| Compound | Symmetry | System | Method | Remark | Result |
|---|---|---|---|---|---|
| α-quartz SiO2(0001) with 9.7 geminal silanols per nm² | - | ordered monolayer of the silanetriol C6H7F9O3Si (O-H* + R-Si(OH)3 → O-Si(OH)2R* + H2O, R = 1H,1H,2H,2H-perfluorohexyl), 3.25 molecules per nm², 2 per cell | rev-vdW-DF2 | this kind of calculation missed its lab check; such changes were mostly too negative; the silanes aren't cross-linked | work function change upon coating (vacuum level shift, no band bending) 1.03 eV |
| wurtzite GaN | P63mc | Si on N's site, net spin 1 μB at charge +4 and 0 μB at charge +3, in a metastable form at charge +4 | HISS | it has rearranged away from the named sites; one charge is never the lowest (negative U); the same atoms are lower as another defect; an unsure charge correction | mass-weighted structural difference ΔQ = (Σ m$_{i}$ ΔR_i²)^½ between charge states +4 and +3 2.40 amu^½ Å; maximum ionic displacement between the +4 and +3 charge states 0.13 Å |
| gaseous SiH3Br | - | name: bromosilane | ωB97M-V//ωB97X-D3(BJ) | - | Br(4p) character of the hole left by vertical ionisation 85 %; H(1s) character of the hole left by vertical ionisation 13 %; rms radius of the orbital vacated by ionization without geometry relaxation 1.6 Å |
| Al(C2H5)I adsorbed on Al-terminated γ-TiAl(110) | - | - | rev-vdW-DF2 | this method missed its lab check; some starts fell apart, so it may be short-lived | ΔE$_{f}$ [Al(s), CH$_{4}$(g), HI(g), H$_{2}$(g) reference] -1.05 eV |
| uncovered (111) face of iridium | - | Al atom (bonded to 3 Cl, and to Ir of the surface) of intact adsorbed AlCl3, adsorbed at an areal density of 0.98/nm² | r2SCAN ΔSCF on r2SCAN+rVV10 geometries | not checked against measurements | Al 2p3/2 chemical shift from aluminum bonded to 3 Cl in the free AlCl$_{3}$ molecule, vacuum-referenced by adding the adsorbate-free surface's work function -3.55 eV; initial-state Al 2p3/2 CLS vs Al bonded to 3 Cl in AlCl$_{3}$(g), after adding Φ of the adsorbate-free surface -0.74 eV; relaxation contribution to the Al 2p3/2 chemical shift relative to Al bonded to 3 Cl in the free AlCl$_{3}$ molecule, after addition of the adsorbate-free substrate's work function -2.81 eV |
| polar orthorhombic Hf$_{0.5}$Zr$_{0.5}$O$_{2}$ (space group Pca2_1) with 6.25% of the cations replaced by La and 6.25% by P | - | cell and ions relaxed to zero stress, single Hf$_{14}$Zr$_{14}$La$_{2}$P$_{2}$O$_{64}$ SQS cell | hybrid DFT (HSE06) | not checked against measurements; the polar phase is strongly distorted; a more distorted form of the stress-free polar phase is lower | mean high-frequency relative permittivity 4.38 |
| Pb$_{2}$BiAuTe$_{2}$S$_{3}$ | Pmmn | relaxed using the r2SCAN functional, a the shortest axis and b the longest | LAK + Boltzmann transport with a constant mean free path | not checked against measurements; without dispersion, so weakly bound layers or chains may lie too far apart | transverse orbital magnetoresistance Δρ/ρ at Bλ = 100 T nm (averaged over three axes) 1.4 %; transverse orbital magnetoresistance Δρ/ρ at Bλ = 1000 T nm (averaged over three axes) 72 %; longitudinal orbital magnetoresistance Δρ/ρ at Bℓ = 100 T nm, averaged over three axes 0.25 %; longitudinal orbital magnetoresistance Δρ/ρ at Bℓ = 1000 T nm, averaged over three axes 2.7 % |
| pyridine adsorbed on bare cubic TaN(100), distorted | - | molecularly adsorbed at 0.65 per nm² | vdW-DF2 | the same calculation in r2SCAN+rVV10 missed its lab check; the thin slab distorts; the surface is metastable, as it has a lower form | E$_{ad}$ (negative values indicate attraction to the surface) -1.35 eV |
| elementary step SiBrI$_{2}$* → SiI$_{2}$* + Br* over the silicon-terminated (021) facet of C49-phase TiSi$_{2}$ (axis convention a < c < b) | - | - | rev-vdW-DF2 | this method missed its lab check; the surface itself rearranges; an adsorbate has partly split; the barrier may be far too high, as the path may not begin at the reactant's lowest pose; an earlier saddle may be higher | E$_{TS}$ − E$_{IS}$, with the adsorbed reactant as initial state 0.59 eV |
| Cs$_{4}$Au$_{7}$Sn$_{2}$ | R$\bar{3}$m | r²SCAN geometry | DFT-PBEsol | - | average Fermi velocity 5.50 ×10⁵ m/s |
| Hf$_{0.5}$Zr$_{0.5}$O$_{2}$:Ce (Pca2₁, Ce on 6.25% of cation sites) | - | (111) epitaxial film, biaxial strain of -1%, alloy modelled by one Hf$_{15}$Zr$_{15}$Ce$_{2}$O$_{64}$ SQS, spatially uniform switching via a tetragonal structure | DFT (r2SCAN) | not checked against measurements | switching barrier E$_{b}$ 52.5 meV per formula unit; reaction energy of polarization switching, E$_{final}$ − E$_{initial}$, without dopant rearrangement 6.2 meV per formula unit; spontaneous polarization P$_{s}$ (half the switched charge along c) 51.6 μC/cm2 |
| isolated neutral Ca–Co atom pair | - | lowest state identified, negative values mean the cobalt end is negative | scalar-relativistic r2SCAN | - | dipole at 0.2 Å internuclear separation 1.42 D; dipole at 0.25 Å internuclear separation -3.59 D; dipole at 0.3 Å internuclear separation -3.61 D; dipole at 0.35 Å internuclear separation -3.73 D; dipole at 0.4 Å internuclear separation 1.61 D; dipole at 0.45 Å internuclear separation 0.39 D |
| wurtzite GaN with Zn on 12.5% of the cation sites and Sn on 12.5% of the cation sites | - | stress-free, one quasi-random Ga36Zn6Sn6N48 cell, single domain | r2SCAN+rVV10 | this method missed its lab check | piezoelectric coefficient d$_{33}$ 3.7 pm/V; piezoelectric coefficient d$_{31}$ -1.9 pm/V; piezoelectric coefficient d$_{15}$ -4.0 pm/V; effective piezoelectric coefficient d33,f of a clamped film along c 2.66 pm/V |
| a-InGaZnO (In:Ga:Zn = 2:1:1) | - | O atom (bonded to 2 Ga and 1 Zn at 1.85 to 2.06 Å), defect-free, melt-quenched sample 1 | LAK on r2SCAN geometries | such values missed their lab check; a learned potential made the glass | NQCC C_Q for ¹⁷O 4.21 MHz |
| the gas-phase reaction Cr(CO)5(N2) → Cr(CO)5 + N2 | - | - | PBE0-D3(BJ) | - | Cr-N bond length to the leaving ligand in the reactant 1.973 Å; total Mayer-Wiberg bond order to the leaving ligand 0.44; relaxed stretching force constant of the bond being broken 149 N/m; sum of Bader atomic charges over the leaving ligand in the reactant -0.15 e; electronic dissociation energy to unrelaxed fragments 103 kJ/mol |
| otherwise clean GaAs(001)-c(4×4)α | - | reaction H2(g) + CH3* → H* + CH4(g) (exchange with a surface group; the molecule's H atom bonds to the surface group's C atom, and the rest of the molecule stays on the surface) at a surface Ga atom, a neighbouring As bears H, the dimer is the middle one of its block, 1.28 nm² cell | transition-state theory on rev-vdW-DF2//r2SCAN+rVV10 | not checked against measurements | log₁₀ of the rate of crossing the barrier from the gas, per free site, in s⁻¹, at p = 1 Torr and T = 400 °C -9.1; log₁₀ of the rate of crossing the barrier from the gas, per free site, in s⁻¹, at p = 1 Torr and T = 550 °C -6.6; log₁₀ of the rate of crossing the barrier from the gas, per free site, in s⁻¹, at p = 1 Torr and T = 700 °C -4.9 |
| the first transition state in the aqueous cleavage of the Si-O bond of Si(OH)3-OSi(OH)3 (a cluster model of SiO2) by water | - | 4 further explicit waters, in pure water, associative path; at this point: Si-O forms and 2 H transfers | B3LYP-D4/C-PCM | - | Si-O bond distance (bond to the leaving group) 1.741 Å; imaginary frequency (absolute value) 495 cm-1; incipient Si–O bond length 1.808 Å; attack angle relative to the bond to the leaving group 176 deg |
| aqueous Si-O bond scission in Si(CH$_{3}$)(OH)$_{2}$-OSiH$_{3}$ (low-k OSG cluster model) by 2 HF | - | associative mechanism, 3 additional explicit waters, preformed etchant complex at 1 mol/L | r2SCAN-D4/SMD//B3LYP-D4 | this method missed its lab check | overall free-energy barrier ΔG‡ (25 °C, largest climb from the reactants or any earlier minimum) 66.6 kJ/mol; common logarithm of the transition-state theory (TST) rate per bond per second with 1 molar pre-associated etchant at 25 °C 1.1 |
| an isolated pair of neutral Y and Xe atoms | - | lowest electronic state found, classical scattering by the repulsive part of the potential, by centre-of-mass energy | scalar-relativistic PBE0 | not checked against measurements | σ$_{m}$ at 100 eV 6.08 Å²; σ$_{m}$ at 300 eV 3.63 Å²; σ$_{m}$ at 1000 eV 1.92 Å²; σ$_{m}$ at 3000 eV 1.02 Å² |
| reaction ReCl$_{3}$(g) + e⁻ → ReCl$_{2}$⁻(g) + Cl(g) | - | - | ωB97M-V//ωB97X-D3(BJ) | not checked against measurements | thermochemical threshold E$_{th}$(0 K) 0.89 eV |
| gas-phase reaction As(SH)3 → As(SH)2 + SH | - | - | a collision-limit estimate on CCSD(T)//PBE0-D3(BJ) | not checked against measurements | maximum possible log10 k∞ at 200 °C, k∞ in s⁻¹ -7.8; maximum possible log10 k∞ at 300 °C, k∞ in s⁻¹ -3.3; maximum possible log10 k∞ at 400 °C, k∞ in s⁻¹ -0.1 |
| m-zirconium dioxide | - | point defect C$_{O}$, charge +3, at a 3-fold site of O, C1 symmetry, local vibrational mode: the 2nd highest of 2, mainly a stretch of O-C | DFT (r2SCAN) | its lab check passed, but had no case like this | harm. freq. 953 cm-1; harmonic vibrational wavenumber after ¹²C → ¹³C isotopic substitution of the defect's C 930 cm-1; ¹⁸O-labelled mode wavenumber in the harmonic approximation (label replacing one ¹⁶O at 1.40 Å from the C of the defect) 938 cm-1 |
| rock salt GaN with Mg on 8.33% of the cation sites and O on 8.33% of the anion sites | - | stress-free, one quasi-random Ga44Mg4N44O4 cell | DFT (r2SCAN) | the same calculation in r2SCAN+rVV10 missed its lab check | energy referenced to the wurtzite polymorph 791.5 meV per formula unit |
| polar orthorhombic (Pca21) Hf0.5Zr0.5O2 with Ti on 6.25% of the cation sites | - | clamped to the polar phase's (111) plane at -3% biaxial strain, in its own lowest orientation, one quasi-random Hf15Zr15Ti2O64 cell | DFT (r2SCAN) | not checked against measurements | calculated band-gap energy (counting any defect levels) 3.47 eV |
| polar orthorhombic (Pca21) HfO2 with Y on 12.5% of the cation sites and compensating vacancies on 3.12% of the O sites | - | (111) film at 0% biaxial strain, one quasi-random Hf28Y4O62 cell, single domain, axis 1 the long one and 3 along the polarization as counted from fluorite | DFT (LDA) | not checked against measurements | elastic constant C$_{11}$ 360 GPa; elastic constant C$_{22}$ 396 GPa; elastic constant C$_{33}$ 399 GPa; elastic constant C$_{23}$ 141 GPa; elastic constant C$_{13}$ 130 GPa; elastic constant C$_{12}$ 158 GPa |
| missing oxygen atom in the amorphous In$_{2}$O$_{3}$ network | - | 180-atom model no. 1, E$_{F}$ = E$_{CBM}$, chemical potential from ½O$_{2}$ | DD-PBE0 | a learned potential made the glass; not checked against measurements; corrected for the glass's own relaxation; a lower path may be missing | ΔE$_{f}$(min) + ΔE$_{m}$(long-range) for charge state +2 2.47 eV |
| Cu$_{2}$O(100) with bridging OH at an areal density of 5.6/nm², standing in for copper's native oxide | - | reaction O-H* + HfCl4 → O-HfCl3* + HCl at a full inhibitor layer of (dimethylamino)trimethylsilane (bound by SiMe3(NMe2) + H* → SiC3H9* + C2H7N; 2.8 per nm²), less one molecule per cell,, 1.43 nm² surface unit cell, gas-phase pressure of 10 Pa | transition-state theory on HSE06-D3(BJ)//r2SCAN+rVV10 | not checked against measurements; with estimated vibrations | log10 of the net rate per site in s⁻¹ at 150 °C, ignoring competing reactions 1.3; log10 of the net rate per site in s⁻¹ at 250 °C, ignoring competing reactions 3.5; log10 of the net rate per site in s⁻¹ at 350 °C, ignoring competing reactions 4.0 |
| single Mo atom on S-deficient freestanding monolayer 1H-TaS$_{2}$, one S atom removed from the top surface | - | - | r2SCAN+rVV10 on rev-vdW-DF2 geometries | not checked against measurements; noisy, as this method makes the sheet falsely magnetic | permeation barrier across the sheet, referenced to the lowest-energy site 2.41 eV |
| layered hexagonal Al$_{0.75}$Sc$_{0.25}$N held planar, containing substitutional oxygen on 12.5% of anion sites compensated by vacancies on 4.17% of cation sites | - | cell and ions relaxed to zero stress, single Al$_{34}$Sc$_{12}$N$_{42}$O$_{6}$ SQS cell | HSE06 on r2SCAN+rVV10 geometries | this method missed its lab check | calculated band-gap energy (counting any defect levels) 3.43 eV |
| an O vacancy with added 2 H near the interface of amorphous Al2O3 on amorphous InGa3Zn2O8 | - | 0.3 Å into the amorphous InGa3Zn2O8 from interface 1 | hybrid DFT (HSE06) | one site in one model; one charge is only metastable; this method missed its lab check | defect level (+2/+1) above E$_{V}$ of a-InGa$_{3}$Zn$_{2}$O$_{8}$ 5.35 eV |
| gaseous Rh(thd)(CO)2 | - | name: dicarbonyl(2,2,6,6-tetramethyl-3,5-heptanedionato)rhodium | ωB97M-V without VV10//ωB97X-D3(BJ) | - | μ 2.57 D |
| the gas-phase reaction Mo((CH3)3CN)2Cl2 → Mo((CH3)3CN)(NH)Cl2 + CH3C(CH2)CH3 | - | - | CCSD(T)//PBE0-D3(BJ) | the same calculation in ωB97M-V missed its lab check on main-group barriers | activation enthalpy at 298 K (one step) 246.2 kJ/mol |